Task: estimate the r²SCAN result for one N atom replacing one O atom in amorphous Ga-Zn oxide (Ga:Zn atomic ratio 1:1) (in the 0 charge state, where nitrogen bonds to gallium atoms at 1.88, 1.89 and 1.91 Å) (remark: a learned potential made the glass).
Answer: Bader charge of that N -1.21 e